{"compound": "monoclinic zirconia", "space_group": "P2_1/c, no. 14", "system": "Ge_Zr-N_O, charge 0, spin 1/2, on the O site with 3 Zr at a mean 2.09 Å, about C1 symmetry, nucleus: Zr with 6 O at 2.05 to 2.31 Å and 1 N at 2.25 Å, 2.25 Å from the atom with the most spin", "method": "PBEsol on HSE06 geometries", "remark": "this charge is never the stable one", "CQ(⁹¹Zr) [MHz]": -27.5, "net unpaired spin inside the atomic Voronoi polyhedron [electrons]": -0.009}